Calculated properties

Task: estimate the RPBE result for an ultrathin sheet of InSe.
Answer: electron affinity χ 4.5 eV

Task: estimate the DFT (PBEsol) result for an ultrathin sheet of GeSe (uniaxial ΔL/L0 = +1% along the in-plane direction orthogonal to a shortest lattice vector).
Answer: electron affinity χ 3.5 eV

Task: estimate the PBE+D4 result for an ultrathin sheet of Bi₄O₃Te₃.
Answer: electron affinity χ 4.7 eV

Task: estimate the DFT (PBEsol) result for a sheet of AsSbSeTe2 (+3% biaxial strain in its plane).
Answer: electron affinity χ 4.7 eV

Task: estimate the r2SCAN meta-GGA result for an ultrathin sheet of Sb₂Se₂Te.
Answer: electron affinity χ 4.6 eV

Task: estimate the AM05 result for an ultrathin sheet of OPb (+0.5% equibiaxial in-plane strain).
Answer: electron affinity χ 1.7 eV

Q: What does HSE06 hybrid DFT give for an ultrathin sheet of CrMoO₆ (+0.5% equibiaxial in-plane strain) (remark: doubtful)?
A: The electron affinity χ is 7.4 eV.

Q: What does DFT (PBEsol) give for an ultrathin sheet of InS?
A: The electron affinity χ is 4.5 eV.

Task: estimate the WC result for an ultrathin sheet of ordered GeS₀.₅Se₀.₅.
Answer: electron affinity χ 3.4 eV

Task: estimate the r2SCAN meta-GGA result for a sheet of MoS2.
Answer: electron affinity χ 4.4 eV

Q: What does DFT-LDA give for a sheet of TiBr2 (on the lattice of ZrBr2)?
A: The electron affinity χ is 4.3 eV.

Task: estimate the HSE06 hybrid DFT result for an ultrathin sheet of Hf₂S₆Ti.
Answer: electron affinity χ 5.3 eV

Task: estimate the PBE+SOC result for a sheet of PtZrTiS6.
Answer: electron affinity χ 5.3 eV

Q: What does r2SCAN meta-GGA give for an ultrathin sheet of BiSb₅Sn₃Te₁₂?
A: The electron affinity χ is 4.2 eV.

Q: What does HSE06@PBE give for a sheet of Hf2S3Se?
A: The electron affinity χ is 4.8 eV.

Task: estimate the DFT (PBE) result for an ultrathin sheet of MoSeTe (remark: doubtful).
Answer: electron affinity χ 4.2 eV

Q: What does DFT-LDA give for an ultrathin sheet of Bi₂GeSTe₃ (uniaxial ΔL/L0 = +4.5% along the in-plane direction orthogonal to a shortest lattice vector) (remark: doubtful)?
A: The electron affinity χ is 5.5 eV.

Task: estimate the DFT (PBEsol) result for an ultrathin sheet of S₄Se₂Zr₃.
Answer: electron affinity χ 5.3 eV

Q: What does DFT (PBEsol) give for an ultrathin sheet of CrGeTe₃ (+1.6% equibiaxial in-plane strain)?
A: The electron affinity χ is 4.7 eV.

Task: estimate the HSE06@PBE result for a sheet of SnGe3Se4 (remark: doubtful).
Answer: electron affinity χ 3.2 eV

Task: estimate the rSCAN result for an ultrathin sheet of SSeSn (remark: doubtful).
Answer: electron affinity χ 5.4 eV

Task: estimate the DFT (PBEsol) result for an ultrathin sheet of ordered Ta₀.₅Nb₀.₅SeSI₂.
Answer: electron affinity χ 3.7 eV

Q: What does r2SCAN meta-GGA give for an ultrathin sheet of SeTeW (uniaxial ε = +0.5% along the shortest lattice translation)?
A: The electron affinity χ is 3.6 eV.

Task: estimate the DFT (PBE) result for an ultrathin sheet of MoSSe (+1% equibiaxial in-plane strain) (remark: doubtful).
Answer: electron affinity χ 3.9 eV

Task: estimate the DFT (PBE) result for a sheet of BiVBr6 (+1% uniaxial strain along a shortest lattice vector).
Answer: electron affinity χ 5.7 eV

Task: estimate the DFT (PBEsol) result for an ultrathin sheet of AsBi₃SSeTe₄ (in the Bi₃SbSeSTe₄ lattice) (remark: doubtful).
Answer: electron affinity χ 4.6 eV

Q: What does HSE06 hybrid DFT give for an ultrathin sheet of ordered Zr₀.₂₅Hf₀.₇₅S₂?
A: The electron affinity χ is 4.9 eV.

Task: estimate the HSE06 hybrid DFT result for a sheet of GeSnS2Se2 (-2.4% biaxial strain in its plane).
Answer: electron affinity χ 5.2 eV

Task: estimate the DFT (PBEsol) result for an ultrathin sheet of ordered Hf₀.₅Zr₀.₅SSe (+2% equibiaxial in-plane strain).
Answer: electron affinity χ 5.3 eV

Q: What does DFT-LDA give for an ultrathin sheet of Br₄Cr₄OS₃ (+2% equibiaxial in-plane strain) (remark: doubtful)?
A: The electron affinity χ is 5.6 eV.

Task: estimate the HSE06 hybrid DFT result for an ultrathin sheet of HfSSe (remark: doubtful).
Answer: electron affinity χ 4.7 eV

Task: estimate the DFT (PBEsol) result for a sheet of TiSnF8.
Answer: electron affinity χ 6.5 eV